DFT results

CaMgSb2, (100) film, about 9 Å thick ({100} on the underlying tetragonal axes), with Zn for the outermost Mg; HSE06 hybrid DFT; ionization potential 4.44 eV
C₂TaW(112̄0) surface (space group #187), 7.4 Å thin film; r2SCAN meta-GGA; calculated energy band gap 0.00 eV
Al₂CuPtTi₂(112̄0) surface (space group #187), 6.5 Å thin film; EAM (force field); surface energy 1.30 J/m^2
Cu3AuIn8 (space group P422); r2SCAN meta-GGA; volume 20.2 Å³ per atom
ScAlN2 (space group Pm), neutral Al vacancy (site 1 of 4), 32-atom cell; r2SCAN meta-GGA (remark: doubtful); net spin magnetisation per cell 1 μB; maximum local spin moment 0.595 μB
AgCa₄Mg (space group #123), neutral Ca interstitial (Caᵢ), 24-site supercell; DFT-LDA; density of electronic states g(E) within roughly 0.4 eV on either side of the Fermi level 0.886 states/eV per atom
BiCl₄SeTe (space group #2); PET-OMat-S (machine-learned potential) (remark: doubtful: it includes the strain energy of another functional's geometry); ΔE_f -0.82 eV per atom
B1 cadmium selenide; DFT-LDA; density of electronic states g(E) within roughly 0.4 eV on either side of the Fermi level 0.351 states/eV per atom